Computed values

* a free-standing (101) film of 6 cation layers cut from tetragonal (P42/nmc) HfO2, indexed on a 3.6 × 3.6 × 5.2 Å cell, bare, doped with 1 Ba for Hf and 1 O vacancy per 45 Å² cell, dopants in the second cation layer: PBEsol on r²SCAN+rVV10 geometries (remark: not checked against measurements; the doped film is only metastable) solution energy (taking up rock-salt BaO and giving off monoclinic HfO2) -0.081 eV per Ba, change on doping in the vacuum-level step (face near the dopants minus far face) -0.54 eV